| crystal | space group | system | method | remark | near-Fermi-level density of states (DOS, window half-width ≈ 0.4 eV) [states/eV per atom] |
|---|---|---|---|---|---|
| Ti3Si2 (titanium silicide) | P4/mbm | - | DFT (LDA) | - | 0.807 |
| YV2Al4 | I4/mmm | neutral V vacancy, 28-atom cell | DFT-r2SCAN | doubtful: the cells may be in different spin or electronic states, so their differences needn't come from the stated change | 0.503 |